Simulation summary

Formula; Case; Functional; Remark; (+2/+1) charge transition level above the VBM of amorphous ZrO₂ [eV]
O_i near the a-ZrO₂/a-Al₂O₃ interface; site in a-ZrO₂ at 3.2 Å from interface no. 2, bound to 2 O in the +2 state and to 3 Zr in the -2 state; r2SCAN; "one site in one model; the glass itself may hold the carrier; its depth differs with its charge; the same calculation in HSE06 missed its lab check"; 0.30